First-principles data

| Crystal | Space group | System | Method | Remark | Result | experimental value |
|---|---|---|---|---|---|---|
| NiGa<sub>2</sub>S<sub>4</sub> | C2/m | point defect Ga<sub>i</sub>[0], supercell size: 28 atoms | rev-vdW-DF2 | - | maximum host-atom displacement 1.915 Å | - |
| YSiGeTaO<sub>8</sub> | I-4 | - | GGA-PBEsol | - | mean atomic volume 10 Å^3/atom | - |
| sinoite (Si<sub>2</sub>N<sub>2</sub>O) | - | (0 1 0) slab, 11.0 Å slab | GGA-PBEsol | - | theoretical lowest direct band-gap energy E<sub>dir</sub> 3.255 eV | - |
| Pd<sub>2</sub>AuCu<sub>3</sub>Sn<sub>6</sub> | R3 | - | r²SCAN | - | formation energy -0.2 eV/atom | - |
| PtNiGeSi | - | thin film exposing the (110) face, film thickness ca. 7 Å, Miller indices {110} in the underlying tetragonal lattice, V substitution at the outermost Ge positions | GGA-PBEsol | - | work function Φ 4.9 eV | - |
| HCdOCl | P6<sub>3</sub>mc | point defect V<sub>H</sub>[0], 32-atom cell, μ<sub>i</sub> = μ<sub>i</sub>(pure element) | GGA-PBEsol | - | formation energy 3.2 eV | - |
| Mg<sub>3</sub>Cd<sub>2</sub>ZnSe<sub>6</sub> | Cm | - | PET-OMat-S (machine-learned potential) | - | formation energy -0.9 eV/atom | - |
| ScSbSeTe<sub>2</sub> | R3m | - | rVV10 | doubtful | effective mass of electrons 0.71 m0 | - |
| Ca<sub>2</sub>Cu | Pnma | - | GGA-PBEsol | - | mean atomic volume 29 Å^3/atom | - |
| KPbP | Imma | - | r²SCAN | doubtful | D(E) averaged from about 0.4 eV below to about 0.4 eV above E<sub>F</sub> 0.233 states/eV per atom | - |
| Hf2TiC3 | Immm | (010) surface, 6.8 Å film | GGA-PBEsol | - | work function Φ 4.2 eV | - |
| AlNi | C2/m | - | MACE-MPA-0 (machine-learned potential) | - | formation energy -0.5 eV/atom | AlNi (Pm-3m): formation enthalpy = -117 kJ/mol, or -0.606 eV/atom |